Computed values

r2SCAN predicts that niobium dioxide (NbO2) (I41/amd) has a density of states within about 0.2 eV of the Fermi level of 0.231 states/eV per atom.